Calculated properties

Within HSE06, Ga substituting for Nb in NbAu2 (space group P6/mmm) (1 in 9) is found to have a mean density of states in a window of roughly ±0.4 eV centred on E_F of 0.380 states/eV per atom.

Within r2SCAN, a neutral carbon vacancy (next to 6 Nb) in HfNbInC (space group P-3m1) (32-atom host supercell) is found to have a mean density of states in a window of roughly ±0.4 eV centred on E_F of 0.466 states/eV per atom.